Compound & Space group & System & Theory & Remark & Result \\
\hline
In2Ga4AlSb7 & Imm2, orthorhombic & neutral point defect H_i, calculated in a cell of 28 atoms & HSE06 hybrid DFT & - & computed widest gap in the density of states around E_F 0.513 eV; computed energy separation between the highest filled and lowest empty states 0.000 eV \\
Ta2VMoC2 & P3m1 & neutral Mo interstitial, 24-atom cell & MS0 & - & electronic density of states near the Fermi level (within about 0.4 eV) 0.437 states/eV per atom \\
Fr2NbSeBr5 & I4mm, tetragonal & neutral point defect Va_Fr, 36-atom supercell, referenced to the pure elements & HSE06 hybrid DFT & doubtful: it includes the strain energy of another functional's geometry & formation energy 5.1 eV \\
chalcopyrite CuInS2 & I-42d & Ru substituting for In, 1 in 8 & HSE06 hybrid DFT & - & total spin moment per cell 1 Bohr magnetons; highest spin magnetic moment among all atomic sites 0.823 Bohr magnetons \\
In2Al2PAs3 & Amm2 & - & DD-RSH-CAM & - & computed widest gap in the density of states around E_F 1.676 eV; computed energy separation between the highest filled and lowest empty states 1.676 eV \\
rhombohedral BiAlO3 & R3c, rhombohedral & point defect Ag_Al, substituted fraction x = 1/8 & r²SCANh & - & computed widest gap in the density of states around E_F 2.124 eV; computed energy separation between the highest filled and lowest empty states 1.812 eV; total spin moment per cell 2 Bohr magnetons; highest spin magnetic moment among all atomic sites 0.854 Bohr magnetons \\
Cs2Ca2AsSb & P4mm & - & DFT (PBEsol) & - & polycrystalline shear modulus in the Voigt-Reuss-Hill approximation 10.38 GPa; VRH-averaged elastic modulus E 26.47 GPa; second-order elastic constant C11 41.00 GPa; second-order elastic constant C12 6.41 GPa; second-order elastic constant C13 12.93 GPa; second-order elastic constant C33 30.34 GPa \\
Pd10InHgSe2 & I4/mmm, tetragonal & - & DFT (PBEsol) & - & heat of formation -0.3 eV/atom \\
Ba2Ag2Cu2Se3S & Cm, monoclinic & - & DFT (PBEsol) & - & cell volume per atom 23 A^3/atom \\
CrSbSe3 & Pnma & Zn substituting for Cr, 1 in 8 & DFT-LDA & - & total spin moment per cell 20 Bohr magnetons; highest spin magnetic moment among all atomic sites 3.309 Bohr magnetons \\
Mo2WMn6Si3 & C2/m, monoclinic & - & PET-OMat-S (machine-learned potential) & - & cell volume per atom 12 A^3/atom \\
Cd4HgSeTe4 & Cm & - & r2SCAN meta-GGA & - & computed widest gap in the density of states around E_F 0.392 eV; computed energy separation between the highest filled and lowest empty states 0.392 eV \\
Sc4Pt2Zn & R-3m & Ti substituting for Sc (11-fold site), 1 in 16 & r2SCAN meta-GGA & - & electronic density of states near the Fermi level (within about 0.4 eV) 0.672 states/eV per atom \\
Sr2CaNbO6 & P21/c & neutral O vacancy (site 2 of 3), 40-atom cell, from the pure elements & HSE06 hybrid DFT & doubtful: it includes the strain energy of another functional's geometry & formation energy -2.3 eV \\
Pt7Cu & Fm-3m, cubic & point defect Co_Cu, substituted fraction x = 1/4 & AM05 & - & electronic density of states near the Fermi level (within about 0.4 eV) 1.212 states/eV per atom; spin polarization near the Fermi level -11.25 %; total spin moment per cell 4.184 Bohr magnetons; highest spin magnetic moment among all atomic sites 2.170 Bohr magnetons \\
Mg2GeO4 & Imma, orthorhombic & point defect Ga_Ge, substituted fraction x = 1/4 & r2SCAN meta-GGA & - & a-axis length 5.903 Å; unit-cell parameter b 5.844 Å; c-axis length 8.434 Å; ⟨d_NN⟩ (dopant site, 6-fold coordination) 2.001 Å; volume change per atom 0.695 % \\
Ca2Au2PSb & P3m1, trigonal & neutral point defect Va_Ca (site 1 of 2), calculated in a cell of 24 atoms & DFT (PBEsol) & doubtful & electronic density of states near the Fermi level (within about 0.4 eV) 0.256 states/eV per atom \\
ordered PtSe0.5S0.5 & P4/mmm, tetragonal & - & r2SCAN meta-GGA & - & electronic density of states near the Fermi level (within about 0.4 eV) 0.468 states/eV per atom; polycrystalline shear modulus in the Voigt-Reuss-Hill approximation 39.54 GPa; VRH-averaged elastic modulus E 109.3 GPa; mixing energy relative to PtS and PtSe in the Fm-3m structure 32.45 meV/atom; Poisson's ratio (Voigt–Reuss–Hill average) 0.382; polycrystalline longitudinal sound velocity 4.116 km s⁻¹ \\
(0 0 1)-oriented HfB surface & Cmcm, orthorhombic & 11.2-Å-thick slab & TASK & - & work function Φ 2.7 eV \\
Ca6ZnAl & C2/m, monoclinic & neutral point defect Va_Al, 32-atom supercell, referenced to the pure elements & DFT (PBEsol) & doubtful & formation energy 0.9 eV \\
Ti2MoMn3 & - & slab cut parallel to the (110) plane, thickness ~8 Å, Re replacing the outermost Mn atoms & DFT (PBEsol) & - & ⟨d_NN⟩ 2.540 Å; thickness excluding van der Waals radii 6.436 Å; distance from a substituted site to the nearest host atom in the film 2.544 Å \\
Ti2WCo3AlGe2 & Pm, monoclinic & - & r2SCAN meta-GGA & doubtful & heat of formation -0.3 eV/atom \\
HfPtAl & P-62c, hexagonal & neutral point defect Va_Pt (10-fold site), 36-atom supercell, referenced to the pure elements & r²SCAN+D3(BJ)-ATM & - & formation energy 4.4 eV \\
In4Ga4P3As5 & P3m1, trigonal & point defect S_P (next to 3 Ga and 1 In), substituted fraction x = 1/9 & DFT (PBEsol) & doubtful & total spin moment per cell 0.247 Bohr magnetons; highest spin magnetic moment among all atomic sites 0.016 Bohr magnetons \\
Cs2PdAuO4 & Amm2, orthorhombic & - & HSE06 hybrid DFT & - & computed bandgap 0.0 eV \\
Ta4RhSn & I422, tetragonal & - & r2SCAN meta-GGA & - & cell volume per atom 18 A^3/atom \\
n = 2 Ruddlesden–Popper Sr3Ti2O7 & - & point defect Co_Ti, substituted fraction x = 1/4 & r2SCAN meta-GGA & - & substitutional energy 7.7 eV \\
(10-10)-oriented ZrRuAl surface & P-62m, hexagonal & 21.0-Å-thick slab & PET-OMat-S (machine-learned potential) & - & E_surf 1.7 J m-2 \\
In6GaAs7 & I-4m2 & Hg substituting for In (site 1 of 3), 1 in 12 & DFT (PBEsol) & - & substitutional energy 1.1 eV \\
FeRh2Al3 & P4/mmm, tetragonal & neutral point defect Va_Fe, calculated in a cell of 24 atoms & rMS-RPBEl & - & electronic density of states near the Fermi level (within about 0.4 eV) 0.302 states/eV per atom \\
FrTl2Cl3 & I4/mmm, tetragonal & neutral point defect Tl_Fr, 30-atom supercell, referenced to the pure elements & PET-MAD-S 1.6 (machine-learned potential) & - & formation energy 1.7 eV \\
Sc5SiS4 & I4/m & - & PET-MAD-S 1.6 (machine-learned potential) & - & second-order elastic constant C44 48.86 GPa; highest Γ-point phonon frequency of the simulation cell 390.1 cm-1; Poisson's ratio (Voigt–Reuss–Hill average) 0.212; polycrystalline longitudinal sound velocity 7.133 km s⁻¹; polycrystalline shear wave velocity 4.312 km s⁻¹; Θ_D (elastic) 538.1 K \\